First-principles data

MACE-MPA-0 (machine-learned potential) gives BaSrSb2O6 [Cm] a volume of 15.4 Å³/atom.